GaN(0001) with 3 Cl per 4 outermost Ga atoms, reaction Ga(tfac)* + Cl* + Htfac(g) → Ga(tfac)2* + HCl(g) (tfac = trifluoroacetylacetonate) at a top Ga atom (originally bonded to 3 N and 2 Cl), cell area 1.05 nm² / ωB97M-V//r2SCAN+rVV10 (remark: not checked against measurements; a state may be metastable; crowded by its periodic images; the polar slab has an unscreened field) / ligand uptake energy (negative = exothermic) 2.91 eV
Ru (ruthenium) in P6₃/mmc, (0001) cleavage through a layer of substitutional Ta on Ru sites, Ta areal density 15.79 nm⁻², i.e. 1 per 2D primitive cell, uncharged cell, interlayer spacing 2.13 Å at the cut / r2SCAN+rVV10 on r2SCAN geometries (remark: not checked against measurements; may be of another magnetic state) / W_sep(with Ta) − W_sep(pure) per Ta atom for rigid cleavage -0.03 eV / critical stress σc for rigid cleavage, estimated at the r²SCAN peak-stress opening 41.0 GPa / relative change in maximum cleavage stress with respect to the pristine crystal, estimated at the separation where the r²SCAN traction peaks -0.2 %
bare W(110), Ru atom (bonded to 4 C, and to 4 W of the surface) of intact adsorbed (benzene)(1,3-cyclohexadiene)ruthenium, coverage 0.88 per nm² / RPBE ΔSCF on r2SCAN+rVV10 geometries (remark: its lab check passed, but had no case like this; partly dissociated, with a bond stretched by over 18%; its calibration, in a metal, may not carry over; less sure for a transition metal in a compound) / Ru 3d5/2 binding energy (referenced to the Fermi level, calibrated to one measured line) 279.54 eV
freestanding (001)-oriented Hf₀.₅Zr₀.₅O₂ thin film 6 cation layers thick, cut from the ferroelectric orthorhombic Pca2_1 phase, polar axis c, Hf and Zr in alternate planes, 1×2 cell, with 2 × (OH⁻ added on the positive face and H⁺ added on the negative face), doped with 1 La for Hf and 1 F for O per 53 Å² cell, dopants in the middle layers / one-shot HSE06 on r2SCAN+rVV10 orbitals and geometries (remark: not checked against measurements; includes a lasting rearrangement of the host; includes a rearrangement of a face) / solution energy of La taking up hexagonal La₂O₃ and HF and giving off monoclinic HfO₂ and H₂O -0.840 eV per La